Simulation summary

crystal; system; functional; remark; Zn 1s binding energy shift in the initial-state approximation, relative to the Zn mean in the pristine film [eV]; ΔE_B(Zn 1s, initial state) with respect to the same site in the defect-free cell [eV]
low-density amorphous InGaZnO4 (5.53 g/cm³); "Zn atom (bonded to 4 O; 3.39 Å from the defect) at interstitial H (charge -1; as H on metal; nearest metals Ga at 1.5 Å, Ga at 2.7 Å, Ga at 2.8 Å, Ga at 3.2 Å and Zn at 3.3 Å)"; r2SCAN; "not checked against measurements; a learned potential made the glass; usually not the lowest form at this charge; includes a lasting rearrangement of the glass; without the cell's charged background, about 0.2 eV higher per unit of positive charge; with the core hole its sign may differ"; -0.33; -0.36
a-In-Zn-O (cation ratio In:Zn = 1:2); "Zn atom (bonded to 4 O; 3.68 Å from the defect) at interstitial H (charge -1; as H on metal; nearest metals Zn at 1.6 Å, Zn at 1.7 Å, In at 2.8 Å, Zn at 2.8 Å and Zn at 3.3 Å)"; r2SCAN; "not checked against measurements; a learned potential made the glass; usually not the lowest form at this charge; without the cell's charged background, about 0.2 eV higher per unit of positive charge; with the core hole its sign may differ"; 0.16; -0.12
a-In-Zn-O (cation ratio In:Zn = 1:5); "Zn atom (with a share of the trapped electrons; neighbours O at 1.92, 2.01 and 2.01 Å; nearest metal In at 2.52 Å; 1.91 Å from the defect) at an O vacancy with one H 3.5 Å away (charge -1; as H on metal; the missing O was bonded to 1 In and 3 Zn; the metals nearest to the vacant site are In at 1.6 Å, Zn at 1.9 Å, Zn at 2.6 Å, Zn at 2.6 Å and Zn at 3.0 Å)"; r2SCAN; "not checked against measurements; a learned potential made the glass; metals trap two of the electrons, and in HSE06 such forms are almost never as stable as charge +1; includes a lasting rearrangement of the glass; without the cell's charged background, about 0.2 eV higher per unit of positive charge; with the core hole its sign may differ"; 0.94; 0.76
amorphous InGaZnO_x (In/Ga/Zn molar ratio 3/2/1); "Zn atom (neighbours O at 1.94, 2.00 and 2.09 Å; H at 1.53 Å; nearest metal Ga at 3.02 Å; 1.53 Å from the defect) at an O vacancy holding two H (charge 0; as two H on metals; the missing O was bonded to 1 In, 1 Ga and 1 Zn; nearest metals Ga at 1.8 Å, Zn at 1.9 Å, In at 2.2 Å, Ga at 3.2 Å and Ga at 3.5 Å)"; r2SCAN; "not checked against measurements; a learned potential made the glass; with the core hole its sign may differ"; 0.66; 0.34
amorphous In-Ga-Zn oxide (In:Ga:Zn = 2:3:1); "Zn atom (bonded to 6 O; to 5 O without the defect; 2.17 Å from the defect) at interstitial H (charge -1; as a hydroxyl; nearest metals Zn at 2.2 Å, In at 2.4 Å, In at 2.6 Å, In at 2.8 Å and Ga at 3.3 Å)"; r2SCAN; "not checked against measurements; a learned potential made the glass; metals trap two of the electrons, and in HSE06 such forms are almost never as stable as charge +1; without the cell's charged background, about 0.2 eV higher per unit of positive charge; with the core hole its sign may differ"; -0.15; -0.10
a-In-Zn-O (cation ratio In:Zn = 1:1); "Zn atom (neighbours O at 2.01, 2.03 and 2.07 Å; H at 1.73 Å; nearest metal Zn at 3.06 Å; 1.73 Å from the defect) at an O vacancy holding one H (charge -1; as H on metal; the missing O was bonded to 1 In and 2 Zn; nearest metals Zn at 1.7 Å, In at 1.9 Å, Zn at 2.0 Å, Zn at 3.1 Å and Zn at 3.4 Å)"; r2SCAN; "not checked against measurements; a learned potential made the glass; it may ionize in a larger cell; metals trap two of the electrons, and in HSE06 such forms are almost never as stable as charge +1; without the cell's charged background, about 0.2 eV higher per unit of positive charge; with the core hole its sign may differ"; 0.55; 0.49
a-Ga-Zn-O (cation ratio Ga:Zn = 1:2); "Zn atom (bonded to 4 O; 3.95 Å from the defect) at interstitial H (charge -1; as a hydroxyl; nearest metals Zn at 2.4 Å, Ga at 2.6 Å, Zn at 2.6 Å, Ga at 2.6 Å and Zn at 3.0 Å)"; r2SCAN; "not checked against measurements; a learned potential made the glass; metals trap two of the electrons, and in HSE06 such forms are almost never as stable as charge +1; without the cell's charged background, about 0.2 eV higher per unit of positive charge; with the core hole its sign may differ"; -0.11; -0.04
a-In-Zn-O (cation ratio In:Zn = 1:3); "Zn atom (bonded to 4 O; 3.62 Å from the defect) at an O vacancy with one H 3.4 Å away (charge -1; as H on metal; the missing O was bonded to 3 In and 1 Zn; the metals nearest to the vacant site are In at 1.7 Å, Zn at 2.0 Å, Zn at 2.2 Å, Zn at 2.7 Å and Zn at 3.0 Å)"; r2SCAN; "not checked against measurements; a learned potential made the glass; it may ionize in a larger cell; metals trap two of the electrons, and in HSE06 such forms are almost never as stable as charge +1; without the cell's charged background, about 0.2 eV higher per unit of positive charge; with the core hole its sign may differ"; -0.09; 0.22
a-Ga-Zn-O (cation ratio Ga:Zn = 1:1); "Zn atom (bonded to 5 O; 3.53 Å from the defect) at interstitial H (charge -1; as H on metal; nearest metals Zn at 1.6 Å, Zn at 1.8 Å, Ga at 3.1 Å, Ga at 3.2 Å and Zn at 3.3 Å)"; r2SCAN; "not checked against measurements; a learned potential made the glass; usually not the lowest form at this charge; without the cell's charged background, about 0.2 eV higher per unit of positive charge; with the core hole its sign may differ"; -0.24; -0.05
amorphous InGaZnO_x (In/Ga/Zn molar ratio 1/1/2); "Zn atom (neighbours O at 1.94, 1.99 and 2.04 Å; H at 1.64 Å; nearest metal Zn at 2.70 Å; 1.64 Å from the defect) at an O vacancy with one H 2.1 Å away (charge -1; as H on metal; the missing O was bonded to 2 Ga and 1 Zn; the metals nearest to the vacant site are Ga at 1.4 Å, Ga at 1.4 Å, Zn at 2.1 Å, In at 3.1 Å and Zn at 3.1 Å)"; r2SCAN; "not checked against measurements; a learned potential made the glass; metals trap two of the electrons, and in HSE06 such forms are almost never as stable as charge +1; without the cell's charged background, about 0.2 eV higher per unit of positive charge; with the core hole its sign may differ"; 0.37; 0.47
amorphous In-Ga-Zn oxide (In:Ga:Zn = 1:3:6); "Zn atom (bonded to 4 O; 3.76 Å from the defect) at an O vacancy holding one H (charge +1; as H on metal; the missing O was bonded to 2 Ga and 2 Zn; nearest metals Zn at 1.8 Å, Ga at 1.9 Å, Ga at 2.4 Å, Zn at 2.4 Å and Ga at 3.5 Å)"; r2SCAN; "not checked against measurements; a learned potential made the glass; without the cell's charged background, about 0.2 eV higher per unit of positive charge; with the core hole its sign may differ"; -0.08; 0.18
a-Ga-Zn-O (cation ratio Ga:Zn = 1:5); "Zn atom (neighbours O at 1.87, 1.93 and 1.96 Å; nearest metal Zn at 2.72 Å; 2.69 Å from the defect) at an O vacancy (charge +2; the missing O was bonded to 4 Zn; nearest metals Zn at 2.1 Å, Zn at 2.6 Å, Zn at 2.7 Å, Zn at 2.8 Å and Zn at 3.4 Å)"; r2SCAN; "not checked against measurements; a learned potential made the glass; without the cell's charged background, about 0.2 eV higher per unit of positive charge; with the core hole its sign may differ"; 0.97; 0.82
amorphous InGaZnO_x (In/Ga/Zn molar ratio 2/1/3); "Zn atom (neighbours O at 1.98, 1.99 and 2.00 Å; H at 1.61 Å; nearest metal Zn at 2.71 Å; 1.61 Å from the defect) at interstitial H (charge -1; as H on metal; nearest metals Zn at 1.6 Å, In at 1.9 Å, In at 3.1 Å, In at 3.3 Å and Zn at 3.5 Å)"; r2SCAN; "not checked against measurements; a learned potential made the glass; usually not the lowest form at this charge; without the cell's charged background, about 0.2 eV higher per unit of positive charge; with the core hole its sign may differ"; 0.45; 0.40
amorphous InGaZnO_x (In/Ga/Zn molar ratio 3/1/2); "Zn atom (bonded to 4 O; 3.84 Å from the defect) at an O vacancy holding two H (charge 0; as two H on metals; the missing O was bonded to 2 In, 1 Ga and 1 Zn; nearest metals In at 2.0 Å, In at 2.2 Å, Ga at 2.3 Å, Zn at 2.8 Å and Ga at 3.3 Å)"; r2SCAN; "not checked against measurements; a learned potential made the glass; includes a lasting rearrangement of the glass; with the core hole its sign may differ"; 0.53; -0.31
amorphous In-Ga-Zn oxide (In:Ga:Zn = 5:1:6); "Zn atom (bonded to 5 O; 3.46 Å from the defect) at interstitial H (charge -1; as a hydroxyl; nearest metals Ga at 2.4 Å, In at 2.5 Å, Ga at 2.5 Å, Zn at 2.6 Å and Zn at 2.6 Å)"; r2SCAN; "not checked against measurements; a learned potential made the glass; it may ionize in a larger cell; metals trap two of the electrons, and in HSE06 such forms are almost never as stable as charge +1; includes a lasting rearrangement of the glass; without the cell's charged background, about 0.2 eV higher per unit of positive charge; with the core hole its sign may differ"; -0.11; 0.07
amorphous InGaZnO_x (In/Ga/Zn molar ratio 2/1/1); "Zn atom (bonded to 3 O; to 4 O without the defect; 2.86 Å from the defect) at interstitial H (charge -1; as H on metal; nearest metals In at 1.8 Å, In at 2.7 Å, Zn at 2.8 Å, Zn at 2.9 Å and Zn at 3.5 Å)"; r2SCAN; "not checked against measurements; a learned potential made the glass; usually not the lowest form at this charge; without the cell's charged background, about 0.2 eV higher per unit of positive charge; with the core hole its sign may differ"; 0.38; 0.25